Simulation summary

At the WC level, Ba2SrMg intermetallic (space group P4/mmm, No. 123) (on the lattice of Ba2SrZn) shows a DOS near EF (about ±0.2 eV) of 1.265 states/eV per atom.
At the PBEsol level, PtPdGe4 (space group P4/mmm) (on the lattice of PtPdSn4) shows a DOS near EF (about ±0.2 eV) of 0.575 states/eV per atom.
At the vdW-DF3-opt1 level, In2AlBAs4 (space group Amm2, No. 38) shows a V/N of 23 Å^3/atom.
At the r²SCAN level, InAl4P5 (indium aluminum phosphide) (space group Imm2, No. 44) (+4.5% shear strain between [100] and [001]) shows an E_strain of 8.368 meV/atom and a τ_shear of 2.775 GPa.
At the PET-OMAD-S (machine-learned potential) level, HgZnCd2Te4 (mercury zinc cadmium telluride) (space group Pmm2, No. 25) shows a VRH shear modulus G of 14.81 GPa, a Hill Young's modulus EH of 39.76 GPa, a highest phonon frequency at q = 0 for the cell used in the calculation of 175.5 cm-1, an alloy formation enthalpy from the Pmm2 parent compounds HgZn3Te4 and HgCd3Te4 of 4.040 meV/atom, a Hill-averaged Poisson ratio of 0.343 and a polycrystalline longitudinal sound velocity of 3.118 km s⁻¹.
According to r²SCAN, Ti4NbCo intermetallic (space group P4/mmm, No. 123) (remark: without LO-TO splitting) has a highest Γ-point phonon frequency of 306 cm-1.
At the PBEsol level, NaLaTe2 (sodium lanthanum telluride) (space group R-3m, No. 166) shows a heat of formation of -1.4 eV atom⁻¹.
According to PBEsol, KCdSb (potassium cadmium antimonide) (space group P4/nmm, No. 129) has a VRH shear modulus G of 13.14 GPa, a Hill Young's modulus EH of 33.51 GPa, an elastic stiffness constant C11 of 53.37 GPa, an elastic stiffness constant C12 of 12.49 GPa, an elastic stiffness constant C13 of 14.48 GPa and an elastic stiffness constant C33 of 36.35 GPa.
At the r²SCAN level, Cs2TeBr3Cl3 (space group Cm, No. 8) (remark: doubtful) shows an electron effective mass m* of 0.56 m_0.
According to r²SCAN, ReNiPdSe6 (rhenium nickel palladium selenide) (space group P312, No. 149) has a calculated energy gap of 0.0 eV.
According to r²SCAN+D3(BJ), SrAl2S4 (space group I422) (+0.8% biaxial strain in the (110) plane) has a calculated energy gap of 4.3 eV.
At the HSE06 level, IrPdO4 (iridium palladium oxide) (space group Cmmm, No. 65) shows a bulk modulus B0 of 265 GPa.
At the r²SCAN level, Zr2As (space group P4/nmm) shows a density ρ of 7.186 g cm⁻³, an average nearest-neighbor distance of 2.791 Å, an a of 3.921 Å, a lattice parameter c of 7.737 Å and an average distance from the Zr site to the atoms in its nearest-neighbour shell of 2.835 Å.
At the TM level, NiAl5 (space group I4/mcm) shows a heat of formation of -0.2 eV atom⁻¹.
According to MACE-MPA-0 (machine-learned potential), Hf2Ta2CN3 (space group Cmmm, No. 65) has a heat of formation of -1.3 eV atom⁻¹.
At the optB88-vdW level, Pt2Co3 intermetallic (space group R-3m, No. 166) (on the lattice of Pt2Cu3) shows a total magnetic moment per atom of 1.2 μB/atom.